TiGeO4 [Cmmm] / r²SCAN / percentage change in lattice constant a for a volume change of 1%: 0.41 / relative change in lattice constant b (%) for a volume expansion of 1%: 0.41 / Δc/c (%) per 1% ΔV/V: 0.19
orthorhombic OsB2 / r²SCAN / percentage change in lattice constant a for a volume change of 1%: 0.41 / relative change in lattice constant b (%) for a volume expansion of 1%: 0.33 / Δc/c (%) per 1% ΔV/V: 0.26
BaAlF5 [P2_12_12_1] / r²SCAN / percentage change in lattice constant a for a volume change of 1%: 0.71 / relative change in lattice constant b (%) for a volume expansion of 1%: 0.07 / Δc/c (%) per 1% ΔV/V: 0.22
Ga4SnSb2Se [I-42m] / r2SCAN+rVV10 / percentage change in lattice constant a for a volume change of 1%: 0.33 / Δc/c (%) per 1% ΔV/V: 0.34
2H-MoSe2 / r2SCAN+rVV10 / percentage change in lattice constant a for a volume change of 1%: 0.09 / Δc/c (%) per 1% ΔV/V: 0.82
CaMoO4 [I4_1/amd] / r²SCAN / percentage change in lattice constant a for a volume change of 1%: 0.36 / Δc/c (%) per 1% ΔV/V: 0.29
LaB2C2 [P4/mbm] / r²SCAN / percentage change in lattice constant a for a volume change of 1%: 0.21 / Δc/c (%) per 1% ΔV/V: 0.58
Sr2Ti3O8 [C2/m] / r²SCAN / percentage change in lattice constant a for a volume change of 1%: 0.46 / relative change in lattice constant b (%) for a volume expansion of 1%: 0.33 / Δc/c (%) per 1% ΔV/V: 0.23
MnTa4S8 [P6_3/mmc] / r²SCAN / percentage change in lattice constant a for a volume change of 1%: 0.18 / Δc/c (%) per 1% ΔV/V: 0.65
Sr2RuO5 [Pnma] / r²SCAN (remark: In frozen waves, with the same functional and other k-points, the mode nearest to the one at 182i cm⁻¹ lies at 164i, so that frequency is doubtful) / percentage change in lattice constant a for a volume change of 1%: 0.41 / relative change in lattice constant b (%) for a volume expansion of 1%: 0.32 / Δc/c (%) per 1% ΔV/V: 0.26
Y3HfN4 [Cmmm] / r²SCAN / percentage change in lattice constant a for a volume change of 1%: 0.33 / relative change in lattice constant b (%) for a volume expansion of 1%: 0.33 / Δc/c (%) per 1% ΔV/V: 0.34
BiCuOSe [P4/nmm] / r²SCAN / percentage change in lattice constant a for a volume change of 1%: 0.24 / Δc/c (%) per 1% ΔV/V: 0.51
K2ZnP2O7 [P4_2/mnm] / r²SCAN / percentage change in lattice constant a for a volume change of 1%: 0.26 / Δc/c (%) per 1% ΔV/V: 0.48
V2WO8 [Cm] / r²SCAN / percentage change in lattice constant a for a volume change of 1%: -0.01 / relative change in lattice constant b (%) for a volume expansion of 1%: 0.02 / Δc/c (%) per 1% ΔV/V: 0.99
marcasite-type CoTe2 / r²SCAN / percentage change in lattice constant a for a volume change of 1%: 0.29 / relative change in lattice constant b (%) for a volume expansion of 1%: 0.35 / Δc/c (%) per 1% ΔV/V: 0.36
In2GaAs3 [I-4m2] / r2SCAN+rVV10 / percentage change in lattice constant a for a volume change of 1%: 0.35 / Δc/c (%) per 1% ΔV/V: 0.31